rock-salt MgO, As_O defect / HSE06 (remark: an unsure finite-size correction; a charge may not be stable; the host's gap may be too narrow; not checked against measurements) / transition level above valence band (+5/+4) 0.96 eV / transition level below conduction band (+5/+4) 5.58 eV
F_O in low-density a-InGaZnO4 (5.53 g/cm³), first shell of the O site before the defect is introduced: Zn at 1.98 Å, In at 2.15, 2.40 and 2.40 Å / HSE06 (relaxed in HSE06) (remark: a learned potential made the glass; not checked against measurements; one site in one model) / reaction energy of filling the O vacancy (negative if favourable) (from ½F2, charge 0 when empty and +1 when filled, Fermi level at the conduction band minimum) -4.02 eV / reaction energy of filling the O vacancy (negative if favourable) (from ½F2, charge +2 when empty and +1 when filled, Fermi level at the conduction band minimum) -3.98 eV
zinc-blende InAs in F-43m, P on As's site, neutral, 1e20 defects/cm³, 300 K, relaxation-time approximation / r2SCAN + T-matrix and Boltzmann transport (remark: this method missed its lab check; the host's gap nearly or wholly closes in this functional) / phonon frequency (below which 50% of the heat is carried) 1.1 THz / phonon mean free path (below which 50% of the heat is carried) 390 nm
HfO2 (orthorhombic, (100) orientation) on SiO2 (amorphous), O atom (bonded to 2 Si at 1.61 to 1.62 Å with an angle of 142°; 5.9 Å into the amorphous SiO2 from the interface) in a stack / HSE06 (remark: one small model of the interface) / intrinsic-atomic-orbital (IAO) charge of O (ground state) -0.92 e
amorphous In-Ga-Zn-O (In:Ga:Zn = 4:1:1), O atom (bonded to 2 In and 1 Ga; 2.54 Å from the defect) at interstitial H (charge -1; as a hydroxyl; nearest metals Ga at 2.5 Å, In at 2.6 Å, In at 2.7 Å, Ga at 2.8 Å and In at 3.1 Å) / r2SCAN (remark: such values missed their lab check; a learned potential made the glass; metals trap two of the electrons, and in HSE06 such forms are almost never as stable as charge +1; includes a lasting rearrangement of the glass) / quadrupole coupling C_Q of ¹⁷O 5.49 MHz / field-gradient asymmetry η 0.28
amorphous In-Ga-Zn-O (In:Ga:Zn = 10:1:1), Zn atom (bonded to 5 O; 2.16 Å from the defect) at an O vacancy (charge +2; the missing O was bonded to 2 In and 1 Zn; nearest metals In at 2.1 Å, Zn at 2.2 Å, In at 2.6 Å, In at 3.3 Å and In at 3.4 Å) / LAK on r2SCAN geometries (remark: such values missed their lab check; a learned potential made the glass) / quadrupole coupling C_Q of ⁶⁷Zn 20.5 MHz
Sc- and Nb-codoped o-Hf0.5Zr0.5O2 (Pca2₁), Sc at 12.5% and Nb at 12.5% of the cation sublattice, zero pressure, single Hf12Zr12Sc4Nb4O64 SQS realization, lowest switching path found with all atoms free to move independently, 32 f.u. / HSE06 on r2SCAN+rVV10 geometries (remark: not checked against measurements) / switching barrier 41.1 meV per formula unit
amorphous SiO2 surface with OH at an areal density of 4.1 nm⁻², N atom (in C6H16HfN2; bonded to 2 C and Hf; one of 2 alike) of the adsorbed product of the step O-H* + O-Hf(NEtMe)3* → (O)2Hf(NEtMe)2* + HNEtMe (earlier: Hf(NEtMe)4 binds at O-H and loses NEtMe as HNEtMe), adsorbed at a surface density of 0.69 × 10¹⁴ per cm² / r2SCAN+rVV10 (remark: one small patch, and a learned potential made the glass; the surface is metastable, as it has a lower form; the product may have lower forms) / shortest bond length N-C 1.45 Å / longest bond length N-C 1.46 Å / bond length N-Hf 1.99 Å / height above the adsorbate-free surface's top heavy atom 2.0 Å
Ni3Al in Pm-3m, C migration by the interstitial mechanism / PBEsol + harmonic transition-state theory on rescaled r2SCAN geometries and vibrations (remark: not checked against measurements; run without spin, though r2SCAN would give the crystal moments) / log10 of the diffusivity in m²/s (100 °C) -45.4 / log10 of the diffusivity in m²/s (400 °C) -27.5 / log10 of the diffusivity in m²/s (800 °C) -19.2 / activation energy of diffusion (Arrhenius slope at 400 °C) 2.98 eV / log10 of the diffusion prefactor D0 in m²/s (400 °C) -5.2
nitrogen substituting for oxygen in amorphous indium gallium zinc oxide (In:Ga:Zn = 1:2:1), at the oxygen site whose three bonds to gallium measured 1.88, 1.93 and 1.98 Å before defect formation / r2SCAN (remark: a learned potential made the glass; not checked against measurements, and a related check on crystals missed; the RPA puts such levels lower in energy; one site in one model; includes a lasting rearrangement of the glass) / transition level below conduction band (+1/-1) 0.71 eV
monoclinic P21/c Hf0.5Zr0.5O2 with 6.25% cation-site Lu doping and 1.56% of O sites vacant for charge compensation, Hf15Zr15Lu2O63 SQS supercell, one configuration, matched to the polar phase's (111) plane at +2% biaxial strain, own lowest-energy orientation / PBEsol (remark: not checked against measurements) / mean static permittivity (at fixed strain) 20.2 / static permittivity normal to the film (at fixed strain, with its long axis at about 55° to the film's normal, its twofold axis at about 55° to the film's normal and the normal within its obtuse angle) 20.6 / mean optical permittivity 5.21 / lowest principal static permittivity (at fixed strain) 17.0 / middle principal static permittivity (at fixed strain) 21.4 / highest principal static permittivity (at fixed strain) 22.3
a-In-Ga-O (cation ratio In:Ga = 1:1), In atom (neighbours O at 2.05, 2.08, 2.14, 2.15 and 2.44 Å; nearest metal In at 3.19 Å; 3.5 Å from the defect) at an O vacancy (charge +1; the missing O was bonded to 1 In and 2 Ga; nearest metals Ga at 1.7 Å, Ga at 2.0 Å, In at 2.3 Å, In at 3.5 Å and In at 3.5 Å) / r2SCAN (remark: not checked against measurements; a learned potential made the glass; this method's Ga and In couplings were 30 to 70% too small in two measured radicals; the isotropic part lacks core polarization; this form is never the stable one in HSE06) / isotropic ¹¹⁵In hyperfine coupling 73.4 MHz / principal ¹¹⁵In hyperfine value (smallest in size) 71.3 MHz / principal ¹¹⁵In hyperfine value (middle in size) 71.8 MHz / principal ¹¹⁵In hyperfine value (largest in size) 77.0 MHz
a 3-layer stack of MoSe2 in AbA BcB AbA stacking, sites lettered from the bottom, anions in capitals / optB86b-vdW (remark: not checked against measurements) / spacing between the facing atomic planes of layers 1 and 2 (from the bottom) 3.169 Å / spacing between the facing atomic planes of layers 2 and 3 (from the bottom) 3.169 Å
beta-N4Si3, C_i defect, total magnetization (μB): 0 for q = +4, 1 for q = +3 / DD-r2SCAN (remark: an unsure charge correction) / transition level above valence band (+4/+3) 0.54 eV / transition level below conduction band (+4/+3) 6.41 eV
zinc-blende BN, C_B defect, charge 0, spin 1/2, about C3v symmetry, nucleus: C with 3 N at 1.46 Å, part of the defect and with the most spin / PBEsol on HSE06 geometries (remark: this charge is never the stable one) / isotropic ¹³C hyperfine coupling a 126 MHz / axial ¹³C hyperfine coupling b (A∥ = a + 2b) 57.4 MHz / net spin on the atom (in its Voronoi cell) 0.443 electrons
gas-phase silyl group transfer between CuI and Si2H6 producing Cu(SiH3) and SiH3I / transition-state theory with Eckart tunneling on PBE0-D3(BJ)//ωB97X-D3(BJ) (remark: not checked against measurements; overstated, as the saddle lies below the reactants) / log10 of the rate constant in cm³ molecule⁻¹ s⁻¹ (100 °C, high-pressure limit) -13.2 / log10 of the rate constant in cm³ molecule⁻¹ s⁻¹ (200 °C, high-pressure limit) -12.6 / log10 of the rate constant in cm³ molecule⁻¹ s⁻¹ (300 °C, high-pressure limit) -12.5 / log10 of the rate constant in cm³ molecule⁻¹ s⁻¹ (400 °C, high-pressure limit) -12.5